With r2SCAN, we obtain for CaCu5Al7(110) surface (space group #44) (a half-occupied layer of Al termination above Al and Cu3Al) a WF of 4.3 eV. Calculations on the (001) surface of ZrNiSi (space group Pnma) (ending in Zr over Si) with r2SCAN yield a WF of 3.4 eV. With r2SCAN, we obtain for cubic Laves phase PuNi2(100) surface (space group #227) (a half-occupied layer of Ni termination above Pu) a WF of 3.4 eV. Calculations on Ba4YCo3O12(110) surface (space group #12) (Y termination above Ba) with r2SCAN yield a WF of 1.7 eV. With r2SCAN, we obtain for Cu7Al(110) surface (space group #225) (Cu3Al termination above 4 Cu) a WF of 4.2 eV. With r2SCAN, we obtain for VRh(001) surface (space group #123) (a half-occupied layer of Rh termination above V) a WF of 4.2 eV. With r2SCAN, we obtain for Cu2GaAl3(001) surface (space group #115) (GaAl termination above Cu) a WF of 4.4 eV. Calculations on La2C2Cl(100) surface (space group #15) (La termination above C) with r2SCAN yield a WF of 3.0 eV. Calculations on the (100) surface of A15 Nb3Sn (space group Pm-3n) (ending in half a plane of Nb over Nb2Sn) with r2SCAN yield a WF of 3.9 eV. Calculations on the (001) surface of Y2Ni2Au (space group Cmmm) (ending in 2 Y over Ni2Au) with r2SCAN yield a WF of 3.2 eV. With r2SCAN, we obtain for the (010) surface of Sc2RhB6 (space group Pbam) (ending in Sc over RhB) a WF of 3.6 eV. Calculations on La2Pd4InGa(0001) surface (space group #164) (a half-occupied layer of Pd termination above La, Pd and Ga) with r2SCAN yield a WF of 3.4 eV. Calculations on Ba4CaMg(100) surface (space group #123) (Ba2Mg termination above Ba2Ca) with r2SCAN yield a WF of 2.6 eV. With r2SCAN, we obtain for the (110) surface of Y6Zn23 (space group Fm-3m) (ending in 2 Zn over 2 Y) a WF of 3.7 eV. With r2SCAN, we obtain for Cu3Sn(110) surface (space group #63) (Cu termination above Cu, Sn, Cu and Sn) a WF of 4.5 eV. With r2SCAN, we obtain for ZrTi(011) surface (space group #38) (Zr termination above Ti) a WF of 3.6 eV. With r2SCAN, we obtain for Ni7B3(0001) surface (space group #186) (3 B termination above 3 Ni) a WF of 5.4 eV. Calculations on CaCo2Ga3(001) surface (space group #63) (a half-occupied layer of Co termination above CaGa3) with r2SCAN yield a WF of 3.6 eV. Calculations on the (100) surface of Fe6GeSi (space group P4/mmm) (ending in Fe3Ge over Fe3Si) with r2SCAN yield a WF of 4.7 eV. With r2SCAN, we obtain for the (10-10) surface of CuIn (space group P6/mmm) (ending in half a plane of CuIn over In) a WF of 4.3 eV. With r2SCAN, we obtain for the (0001) surface of LaPd2In (space group P63/mmc) (ending in half a plane of Pd over In) a WF of 4.1 eV. With r2SCAN, we obtain for RuIrO4(101) surface (space group #109) (O termination above RuO2, O and Ir) a WF of 6.0 eV. Calculations on Cr3PdN(101) surface (space group #115) (2 Cr termination above CrPdN) with r2SCAN yield a WF of 4.1 eV. With r2SCAN, we obtain for YNi2Al3(11-20) surface (space group #191) (Y3Ni2Al termination above 2 Al) a WF of 3.4 eV. Calculations on Ta6MoPt(001) surface (space group #139) (a half-occupied layer of MoPt termination above 2 Ta) with r2SCAN yield a WF of 4.0 eV. Calculations on CaSc4Pd5(001) surface (space group #123) (a half-occupied layer of Ca termination above Pd) with r2SCAN yield a WF of 2.2 eV. With r2SCAN, we obtain for YMgGa(0001) surface (space group #189) (Y3Ga termination above Mg3Ga2) a WF of 3.4 eV. With r2SCAN+rVV10, we obtain for Ge3SbSe6(001) surface (space group #11) (Se termination above Ge and Se) a WF of 5.2 eV. Calculations on Ca2Au2Pb(110) surface (space group #127) (a half-occupied layer of Ca termination above 2 Pb) with r2SCAN yield a WF of 3.2 eV. Calculations on Ag3FeF8(010) surface (space group #1) (F termination above AgF) with r2SCAN yield a WF of 7.1 eV. Calculations on the (100) surface of AgIn2AsS2 (space group I-4m2) (ending in AgIn2AsS2 over AgIn2AsS2) with r2SCAN+rVV10 yield a WF of 4.8 eV. Calculations on Y5Cu3(101) surface (space group #123) (Cu termination above Cu) with r2SCAN yield a WF of 3.8 eV.